Computed values

| formula | symmetry | functional | frequency of the lowest Γ-point optical mode (negative values denote imaginary frequencies) [cm^-1] |
|---|---|---|---|
| Cs2 Ge1 Se1 Te1 | P21/m, monoclinic | SevenNet-0 (machine-learned potential) | 19.52 |